Simulation summary

In-Ga-Zn oxide (amorphous, 2:1:2 metal atomic ratio), O atom (bonded to 2 In, 1 Ga and 1 Zn at 1.88 to 2.34 Å), defect-free, quenched sample 2; r²SCAN (remark: such values missed their lab check; a learned potential made the glass); ¹⁷O quadrupolar coupling constant C_Q 1.71 MHz; asymmetry parameter of the nuclear quadrupole interaction 0.39
reaction Mo(CH2CHCH2)Cp(CO)2(g) + 16/3 O3(g) → Mo(s) + 8 CO2(g) + 2 CO(g) + 5 H2(g); r2SCAN+rVV10//rev-vdW-DF2 (remark: this method missed its lab check, putting depositions too far uphill); ΔE_el for the reaction -38.74 eV; free energy change of the reaction at 200 °C, 1 bar of each gas -44.80 eV; free energy change of the reaction at 300 °C, 1 bar of each gas -45.91 eV; free energy change of the reaction at 400 °C, 1 bar of each gas -47.02 eV
aqueous half-reaction [SnCl2(OH)2(H2O)2] + 2 H⁺ + 2 e⁻ ⇌ [SnCl2(H2O)2] + 2 H2O; r2SCAN-D4/SMD//B3LYP-D4 with no outer waters (remark: the same calculation in ωB97M-V/SMD missed its lab check; the method's mean absolute error on like measurements is 0.26 V); E⁰ vs. standard hydrogen electrode 0.35 V
low-density a-InGaZnO4 (ρ = 4.75 g/cm³), In atom (bonded to 5 O; 3.91 Å from the defect) at an O vacancy holding one H (charge +1; as H on metal; the missing O was bonded to 2 In and 1 Ga; nearest metals Ga at 1.9 Å, In at 2.1 Å, In at 2.5 Å, Ga at 3.3 Å and In at 3.7 Å); LAK on r2SCAN geometries (remark: such values missed their lab check, which had only other elements; a learned potential made the glass; the sign means little, as η is near 1); ¹¹⁵In quadrupolar coupling constant C_Q -227 MHz
wurtzite AlN [P63mc], B on N's site, charge +4, B relaxed off the site, like an interstitial beside a vacancy, no free-carrier scattering, 1e20 defects/cm³; r2SCAN + T-matrix and Boltzmann transport (remark: this method missed its lab check on dopants that give free carriers; the defect's scattering is probably a little low); mode-averaged phonon-defect scattering rate at ν = 2 THz 1.7 ns⁻¹; mode-averaged phonon-defect scattering rate at ν = 3 THz 10 ns⁻¹; mode-averaged phonon-defect scattering rate at ν = 4 THz 89 ns⁻¹; mode-averaged phonon-defect scattering rate at ν = 6 THz 270 ns⁻¹; mode-averaged phonon-defect scattering rate at ν = 8 THz 260 ns⁻¹; mode-averaged phonon-defect scattering rate at ν = 12 THz 250 ns⁻¹
α-Al2O3, nitrogen-nitrogen pair (NO–NO), charge +2, spin 1, about C1 symmetry, nucleus: Al with 5 O at 1.83 to 1.98 Å and 1 N at 2.12 Å, 2.9 Å from the atom with the most spin; r2SCAN on HSE06 geometries (remark: the isotropic part lacks core polarization); isotropic hyperfine parameter a for ²⁷Al 18.9 MHz; axial hyperfine coupling constant b of ²⁷Al with A∥ = a + 2b 3.30 MHz
H2O2-mediated oxidation of the SiGe model compound Ge(SiH3)2(OH)–H at the Ge–H bond in water, 3 further explicit waters, etchant at 1 mol/L, one-step oxidation; LC-ωPBE-D3(BJ)/SMD//B3LYP-D4 (remark: this method missed its lab check); free energy of the pre-reaction complex with respect to the isolated reactants at 25 °C 21.0 kJ/mol; Gibbs energy barrier at 25 °C measured from the free reactants (Ge-H and O-O bond scission, Ge-O and H-O bond formation, transfer of 3 H) 178.2 kJ/mol; Gibbs free energy change from the separated reactants to the product complex at 25 °C -363.2 kJ/mol
polar orthorhombic HfO2 with Si substituting for 9.38% of the cations, stress-free, one quasi-random Hf29Si3O64 cell; r2SCAN+rVV10 (remark: the polar phase is strongly distorted); density (ρ) 9.918 g cm⁻³